Task: estimate the r²SCAN result for PbCdRh4Gd2 in #123.
Answer: bulk elastic modulus 133 GPa

Q: What does r²SCAN+rVV10 give for HfAgRbTe3 in #63?
A: The bulk elastic modulus is 30 GPa.